Compound & Method & Remark & Grain boundary energy [J/m²] & Excess volume per area [Å] \\
\hline
the (321) twin boundary in θ-CuAl2 & r²SCAN & not checked against measurements; may include another fault beside the boundary & 0.424 & 0.03 \\